Simulation summary

[r²SCAN] S₆ScY₃ [P2₁/m]: vibrational free energy (50 K) = 38 meV/atom, vibrational free energy (100 K) = 35 meV/atom, vibrational free energy (200 K) = 21 meV/atom, vibrational free energy (298 K) = -4 meV/atom, vibrational free energy (600 K) = -123 meV/atom, vibrational free energy (1000 K) = -338 meV/atom
[r²SCAN] O₆ScY₃ [R3̄]: vibrational free energy (50 K) = 62 meV/atom, vibrational free energy (100 K) = 61 meV/atom, vibrational free energy (200 K) = 53 meV/atom, vibrational free energy (298 K) = 37 meV/atom, vibrational free energy (600 K) = -48 meV/atom, vibrational free energy (1000 K) = -217 meV/atom
[r²SCAN+rVV10] rhombohedral InSe: vibrational free energy (50 K) = 23 meV/atom, vibrational free energy (100 K) = 16 meV/atom, vibrational free energy (200 K) = -10 meV/atom, vibrational free energy (298 K) = -48 meV/atom, vibrational free energy (600 K) = -208 meV/atom, vibrational free energy (1000 K) = -479 meV/atom
[r²SCAN] SrPO3F [P21/c]: vibrational free energy (50 K) = 80 meV/atom, vibrational free energy (100 K) = 78 meV/atom, vibrational free energy (200 K) = 67 meV/atom, vibrational free energy (298 K) = 49 meV/atom, vibrational free energy (600 K) = -39 meV/atom, vibrational free energy (1000 K) = -209 meV/atom
[r²SCAN+U] CoNaO₄P [P2₁/c]: vibrational free energy (50 K) = 81 meV/atom, vibrational free energy (100 K) = 79 meV/atom, vibrational free energy (200 K) = 69 meV/atom, vibrational free energy (298 K) = 52 meV/atom, vibrational free energy (600 K) = -34 meV/atom, vibrational free energy (1000 K) = -199 meV/atom
[r²SCAN+rVV10] YIn3Se4 [R-3m]: vibrational free energy (50 K) = 18 meV/atom, vibrational free energy (100 K) = 10 meV/atom, vibrational free energy (200 K) = -21 meV/atom, vibrational free energy (298 K) = -63 meV/atom, vibrational free energy (600 K) = -236 meV/atom, vibrational free energy (1000 K) = -526 meV/atom
[r²SCAN] GeSc [Cmcm]: vibrational free energy (50 K) = 34 meV/atom, vibrational free energy (100 K) = 32 meV/atom, vibrational free energy (200 K) = 16 meV/atom, vibrational free energy (298 K) = -10 meV/atom, vibrational free energy (600 K) = -132 meV/atom, vibrational free energy (1000 K) = -354 meV/atom
[r²SCAN] perovskite-type BNdRh₃: vibrational free energy (50 K) = 40 meV/atom, vibrational free energy (100 K) = 36 meV/atom, vibrational free energy (200 K) = 19 meV/atom, vibrational free energy (298 K) = -9 meV/atom, vibrational free energy (600 K) = -134 meV/atom, vibrational free energy (1000 K) = -359 meV/atom
[r²SCAN+U+rVV10] CrMn₅O₁₂ [C2/m]: vibrational free energy (50 K) = 82 meV/atom, vibrational free energy (100 K) = 81 meV/atom, vibrational free energy (200 K) = 76 meV/atom, vibrational free energy (298 K) = 65 meV/atom, vibrational free energy (600 K) = -1 meV/atom, vibrational free energy (1000 K) = -143 meV/atom
[r²SCAN] orthorhombic La₂O₅Ti: vibrational free energy (50 K) = 59 meV/atom, vibrational free energy (100 K) = 57 meV/atom, vibrational free energy (200 K) = 46 meV/atom, vibrational free energy (298 K) = 27 meV/atom, vibrational free energy (600 K) = -68 meV/atom, vibrational free energy (1000 K) = -251 meV/atom
[r²SCAN] DyO₄Ta [P2/c]: vibrational free energy (50 K) = 67 meV/atom, vibrational free energy (100 K) = 66 meV/atom, vibrational free energy (200 K) = 56 meV/atom, vibrational free energy (298 K) = 39 meV/atom, vibrational free energy (600 K) = -49 meV/atom, vibrational free energy (1000 K) = -220 meV/atom
[r²SCAN] PRhTe [P2₁3]: vibrational free energy (50 K) = 41 meV/atom, vibrational free energy (100 K) = 39 meV/atom, vibrational free energy (200 K) = 26 meV/atom, vibrational free energy (298 K) = 3 meV/atom, vibrational free energy (600 K) = -109 meV/atom, vibrational free energy (1000 K) = -317 meV/atom
[r²SCAN+rVV10] In₂(C₂O₄)(SeO₃)₂·4H₂O [P1̄]: vibrational free energy (50 K) = 148 meV/atom, vibrational free energy (100 K) = 146 meV/atom, vibrational free energy (200 K) = 138 meV/atom, vibrational free energy (298 K) = 123 meV/atom, vibrational free energy (600 K) = 52 meV/atom, vibrational free energy (1000 K) = -88 meV/atom
[r²SCAN] α-F₂HK: vibrational free energy (50 K) = 88 meV/atom, vibrational free energy (100 K) = 85 meV/atom, vibrational free energy (200 K) = 71 meV/atom, vibrational free energy (298 K) = 49 meV/atom, vibrational free energy (600 K) = -53 meV/atom, vibrational free energy (1000 K) = -237 meV/atom
[r²SCAN+U] layered perovskite F₄NiRb₂: vibrational free energy (50 K) = 37 meV/atom, vibrational free energy (100 K) = 34 meV/atom, vibrational free energy (200 K) = 17 meV/atom, vibrational free energy (298 K) = -9 meV/atom, vibrational free energy (600 K) = -133 meV/atom, vibrational free energy (1000 K) = -356 meV/atom
[r²SCAN+rVV10] AuSbSe [Cm]: vibrational free energy (50 K) = 19 meV/atom, vibrational free energy (100 K) = 12 meV/atom, vibrational free energy (200 K) = -16 meV/atom, vibrational free energy (298 K) = -56 meV/atom, vibrational free energy (600 K) = -224 meV/atom, vibrational free energy (1000 K) = -506 meV/atom